crystal & system & functional & remark & mean length of the C-O bonds to the surface [Å] & mean Bader charge of a molecule's largest adsorbed fragment [e] & change in the cell's dipole moment from the uninhibited surface (positive if its positive end points outward) [e Å] \\
\hline
amorphous MoO3 with an OH density of 4.1 nm⁻², as a model of native Mo oxide & inhibitor layer of butanal (bound by butanal → C4H8O*), surface cell area 1.46 nm², 0.7 molecules nm⁻² & r2SCAN+rVV10 & one patch of a glass that a learned potential made; some protons have moved; this layer may not form & 1.47 & 0.69 & 0.39 \\